Computed values

| crystal | symmetry | case | functional | remark | result |
|---|---|---|---|---|---|
| gas-phase reaction WOCl4(SMe2) → WOCl4 + Me2S | - | - | r2SCAN-D4//PBE0-D3(BJ) | this method missed its lab check | bond dissociation enthalpy at 298 K 65.9 kJ/mol |
| gas-phase EI fragmentation pathway AlBr3(CO) + e⁻ → AlBr2(CO) + Br⁺ + 2e⁻ | - | - | ωB97M-V//ωB97X-D3(BJ) | not checked against measurements | thermochemical threshold energy at 0 K 15.98 eV |
| Ru(10-11) with an adlayer of O atoms | - | 0.93 nm² cell | rev-vdW-DF2 | the surface itself rearranges; at best metastable in rev-vdW-DF2; a forced packing, past saturation; may be far too high, as forms that rebuild the surface were set aside | work function (17.3 per nm²) 6.84 eV; mean Bader charge per adsorbate (17.3 per nm²) -0.73 e |
| a-SiO2 with an OH site density of 4.1 sites/nm² | - | Mo(C6H6)2 adsorbed, 1.45 nm² cell | HSE06-D3(BJ)//r2SCAN+rVV10 | not checked against measurements; a structure isn't fully relaxed; one patch of a glass that a learned potential made; the slab has a lower form | molecular adsorption energy (negative if bound) -1.13 eV |
| a Ge dangling bond (backed by two O and one Ge) near the interface of GeO2 on Ge(001) (model 2) | - | 1.1 Å into the amorphous GeO2 from interface 1, total charge 0, reaction: Ge• + H2 → Ge-H + H | r2SCAN | one path at one site in one model; the products have a lower arrangement; not checked against measurements | reverse barrier 0.04 eV; reaction energy (final less initial state) 1.29 eV |
| otherwise clean Si0.5Ge0.5(001)-(2×1) coherently strained to Si (−2.0% strain) | - | reaction SiH2Cl* → SiH2* + Cl* (decomposition of an adsorbed fragment; the group's Cl moves to a surface Si atom that is three or more bonds from its site, and its Si atom bonds to a surface Ge atom that is two bonds from its site) at the two atoms of one dimer (Si-SiH2Cl and Si-Cl), 2.36 nm² cell | RPBE//r2SCAN+rVV10 | r2SCAN+rVV10 missed its lab check on barriers; a state with two lone dangling bonds may have a lower, spin-polarized form; one random arrangement of the alloy; the reference surface relaxed to a lower form | activation barrier 1.05 eV; reverse barrier 0.82 eV |
| the gas-phase dissociative ionization e⁻ + Ga(C5Me5)Me2 → Ga(C5Me5)Me⁺ + CH3 + 2 e⁻ | - | - | PBE0-D3(BJ)//ωB97X-D3(BJ) | not checked against measurements | thermochemical threshold energy at 0 K 7.76 eV |
| gaseous InCl2(Me-amd) | - | name: dichloro(N,N'-dimethylacetamidinato)indium | ωB97M-V//ωB97X-D3(BJ) | - | In 5s share of the extra electron's orbital in the relaxed anion 38 %; In 5p share of the extra electron's orbital in the relaxed anion 24 %; Cl 3p share of the extra electron's orbital in the relaxed anion 19 %; N 2p share of the extra electron's orbital in the relaxed anion 8 %; share of the extra electron's orbital in the relaxed anion that lies outside the free atoms' occupied shells 5 %; root-mean-square radius of the extra electron's orbital in the relaxed anion 2.2 Å |
| pristine rutile SnO2(110) | - | reaction Sn* + HCOOH(g) → Sn(HCOO)* + H* (on O) at a top Sn atom (originally bonded to 5 O), 1.29 nm² cell | RPBE//r2SCAN+rVV10 | not checked against measurements; sensitive to the slab's thickness | reaction energy of the ligand's uptake -1.67 eV |
| gallium nitride | - | magnesium incorporated on the gallium sublattice (Mg_Ga), charge 0, spin 1/2, about C1 symmetry, nucleus: Ga with 4 N at 1.94 to 1.95 Å, 4.85 Å from the atom with the most spin | r2SCAN on HSE06 geometries | may not be the lowest state of this charge; the cell is far too small for this state; the isotropic part lacks core polarization; in a test radical the isotropic part was over 25% off the all-electron value | isotropic ⁶⁹Ga hyperfine coupling a -20.5 MHz; axial ⁶⁹Ga hyperfine coupling b (A∥ = a + 2b) 0.81 MHz |
| Ruddlesden-Popper Sr3Ti2O7 | - | (001) film clamped to the lattice of SrRuO3, space group I4/mmm, the ideal Ruddlesden-Popper cell's axes a ≤ b | LDA | not checked against measurements | lattice constant a 3.864 Å; lattice constant b 3.864 Å; lattice constant c 19.982 Å; volume per formula unit 149.19 Å³; mean bond angle at the anions that join octahedra 178.4 degrees |
| Si(110), with one H on each top Si atom | - | recoil ejection of SiH from the surface, kick along the outward normal to the group SiH as a whole, which has 3 Si-Si bonds to the surface and whose Si lies 1.22 Å below the highest atom, 1.25 nm² cell at 0 K | r2SCAN molecular dynamics | this method missed its lab check on differences between elements' cohesive energies | threshold recoil energy 10.3 eV; ratio of the threshold recoil energy to the frozen-atom removal energy 1.40 |
| reduced-density amorphous InGaZnO4 (ρ = 4.75 g cm⁻³) | - | O atom (of a hydroxyl; neighbours Zn at 1.96 Å (which has 4 O), In at 2.22 Å (5 O); H at 0.963 Å; 0.96 Å from the defect) at interstitial H (charge -1; as a hydroxyl; nearest metals Zn at 2.4 Å, In at 2.7 Å, Ga at 3.0 Å, Zn at 3.4 Å and Zn at 4.0 Å) | HSE06 on r2SCAN geometries | such values missed their lab check; a learned potential made the glass; metals trap two of the electrons, and in HSE06 such forms are almost never as stable as charge +1; includes a lasting rearrangement of the glass | quadrupole coupling C_Q of ¹⁷O -7.32 MHz; field-gradient asymmetry η 0.50 |
| cobalt monosilicide | P213 | substitutional H (H_Co) in the off-centre configuration | RPBE | not checked against measurements | formation energy relative to that of H's most stable site (extreme Co-rich limit, where a native defect costs no energy) 1.84 eV; formation energy relative to that of H's most stable site (extreme Si-rich limit, where a native defect costs no energy) 0.00 eV; formation energy relative to that of H's most stable site (chemical potentials midway between their two extremes) 0.58 eV |
| Chevrel-phase LuMo6Se8 | - | r2SCAN structure | r2SCAN with spin–orbit coupling | - | ballistic conductance per area (across the (0001) plane) 0.229 ×10¹⁵ S/m²; ballistic conductance per area (across the (10-10) plane) 0.0864 ×10¹⁵ S/m²; ballistic conductance per area (across the (11-20) plane) 0.0874 ×10¹⁵ S/m²; ballistic conductance per area (across the (10-11) plane) 0.146 ×10¹⁵ S/m² |
| the reaction N2H4* → NH2NH* + H* on Ir(111) precovered with 1.9 (MeCp) per nm² | - | 1.61 nm² cell | optB88-vdW//rev-vdW-DF2 | the same calculation in rev-vdW-DF2 missed its lab check on clean surfaces' barriers | activation barrier from the adsorbed reactant 0.79 eV; reverse activation barrier from the separately adsorbed products 0.94 eV |
| (10-10) 180° domain wall in wurtzite Al0.417In0.583N | - | the zigzag inversion boundary IDB*, one random arrangement of 216 sites | r2SCAN+rVV10 | - | mean bond length of Al (inside a domain) 1.919 Å; mean bond length of In (inside a domain) 2.144 Å; mean bond length of Al (at the wall) 1.912 Å; mean bond length of In (at the wall) 2.137 Å |
| N in place of one Si atom 0.6 Å below the Si-terminated hexagonal MoSi2(10-11) surface | - | N relaxes off the site | rev-vdW-DF2 | metastable, as a structure with a displaced host atom lies over 1 eV lower | height of N above the clean surface's top atoms -0.33 Å; displacement of N from the lattice site 1.48 Å; distance from N to the nearest Mo 1.81 Å; Bader charge of N -0.93 e; largest displacement of a host atom 1.04 Å |
| gas-phase dissociative ionization e⁻ + IrCp(CO)(PF3) → IrCp(CO) + PF3⁺ + 2 e⁻ | - | - | r2SCAN-D4//ωB97X-D3(BJ) | not checked against measurements; a ground state's spin is unsure | thermochemical threshold energy at 0 K 14.02 eV |
| α-alumina | R-3c | pair made of nitrogen incorporated on the oxygen sublattice and germanium incorporated on the aluminum sublattice (N_O–Ge_Al), charge 0, C1 symmetry, local vibrational mode: the only one | HSE06 at r2SCAN's lattice | its lab check passed, but had no case like this | harmonic wavenumber 945 cm-1 |
| monoclinic HfO2 | P21/c | interstitial H next to interstitial H, charge +1, spin 1/2, about C1 symmetry | HSE06 | this charge is never the stable one | net spin on all the H atoms 0.01 electrons; net spin on all the Hf atoms 0.64 electrons; net spin on all the O atoms 0.35 electrons |
| Si DB (SiO2≡Si•) near the SiO2/strained Si0.75Ge0.25(110) interface (Si0.75Ge0.25 lattice-matched to Si) | - | 1.4 Å into the amorphous SiO2 from interface 1, total charge 0, reaction: Si• + H2O → Si-OH + H | HSE06 | one path at one site in one model; the released atom ends up bonded, not free; an end point may not be fully relaxed; the path dips below its start; not checked against measurements | energy of the initial state relative to the neutral dangling bond alone and H2O in the gas -0.10 eV |
| Al2Ti | Cmmm | substitutional Cl (Cl_Ti) in the off-centre configuration, with the a axis shorter than b | RPBE + defect scattering theory | not checked against measurements | residual resistivity in the dilute limit (averaged over directions) 56.8 μΩ cm per at.% |
| adsorbed silver cluster of 2 atoms on clean TaC(100) | - | unreacted with the surface | PBEsol | the same calculation in r2SCAN+rVV10 missed its lab check | energy of the heaped or upright form less the flat-lying form 0.57 eV |
| Ni on the Al sublattice at the Σ5 (210)[001] symmetric tilt GB of Cu3Au-type Al3Sc | - | substituting for Al 2.2 Å from the boundary plane, one solute atom per 1.12 nm² | r2SCAN | not checked against measurements | segregation energy from a substitutional site in bulk Al3Sc (negative if bound) -0.52 eV |
| a-In–Ga–Zn–O with cation ratio In:Ga:Zn = 1:1:4 | - | O atom (bonded to 1 In and 3 Zn; 2.78 Å from the defect) at an O vacancy holding two H (charge 0; as two H on metals; the missing O was bonded to 4 Zn; nearest metals Zn at 1.9 Å, Zn at 2.0 Å, Zn at 2.1 Å, Zn at 2.1 Å and Zn at 3.7 Å) | r2SCAN | not checked against measurements; a learned potential made the glass; includes a lasting rearrangement of the glass; with the core hole its sign may differ | initial-state O 1s binding-energy shift (relative to its element's mean in the defect-free film) -0.03 eV; initial-state O 1s binding-energy shift (relative to the same atom without the defect) -0.47 eV |
| gaseous CCl2I2 | - | name: dichlorodiiodomethane | PBE0-D3(BJ)//ωB97X-D3(BJ) | - | vertical ionization energy 9.12 eV |
| the reaction MoO(OH)Br2* → MoOBr2* + OH* on Mo(321) | - | - | harmonic transition-state theory on optB88-vdW//rev-vdW-DF2 | the same calculation in rev-vdW-DF2 missed its lab check on barriers; further bonds break past the saddle | log10 of the forward rate constant in s⁻¹ (200 °C) 10.1; log10 of the forward rate constant in s⁻¹ (300 °C) 10.6; log10 of the forward rate constant in s⁻¹ (400 °C) 11.0 |
| gas-phase reaction AlH(CH3)Cl → AlHCl + CH3 | - | - | CCSD(T)//PBE0-D3(BJ) | not checked against measurements | reaction enthalpy at 298 K 345.0 kJ/mol |
| β-phase Si3N4(0001) with surface group densities of 6.0 nm⁻² (NH2) and 6.0 nm⁻² (NH) | - | reaction Hf-N-H* + Si2Cl6 → Hf-N-Si(SiCl3)Cl2* + HCl (next cycle's ligand exchange; following N-H* + HfCl4 → N-HfCl3* + HCl and then N-HfCl3* + NH3 → N-HfCl2(NH2)* + HCl and then N-HfCl2(NH2)* + NH3 → N-HfCl(NH2)2* + HCl and then N-HfCl(NH2)2* + NH3 → N-Hf(NH2)3* + HCl; the grafted Hf is bonded to one N and two NH2 of the surface; SiCl3 = trichlorosilyl), 1.50 nm² cell | r2SCAN+rVV10 | - | length of the new Si-N bond in the product 1.65 Å |
| surface reaction SiF2N(CH3)2_ads → N(CH3)2_ads + SiF2_ads on TaSi2(10-12), Si termination | - | - | rev-vdW-DF2 | not checked against measurements | reaction energy (each species adsorbed separately) 0.50 eV |
| aluminum nitride | - | tin incorporated on the aluminum sublattice (Sn_Al), charge +1 | r2SCAN | such values missed their lab check | initial-state N 1s binding-energy shift from the perfect crystal (mean over 3 atoms 2.0 Å from the defect's centre) 1.21 eV; initial-state N 1s binding-energy shift from the perfect crystal (one atom 2.1 Å from the defect's centre) 1.26 eV; initial-state N 1s binding-energy shift from the perfect crystal (one atom 3.0 Å from the defect's centre) 0.70 eV |